Simulation summary

reaction RhO(chd)* → Rh(chd)* + O* on Rh(111), chd: 1,3-cyclohexadiene by r2SCAN+rVV10//rev-vdW-DF2 (remark: the same calculation in rev-vdW-DF2 missed its lab check; the slab's lower magnetic state isn't used) -> reaction barrier measured from the adsorbed reactant 0.08 eV
H-transfer step from adsorbed CH3C(C)CH2 to the Ir(111) surface, CH3C(C)CH2* → CH3C(C)CH* + H* by r2SCAN+rVV10//rev-vdW-DF2 (remark: the same calculation in rev-vdW-DF2 missed its lab check) -> reaction barrier measured from the adsorbed reactant 0.60 eV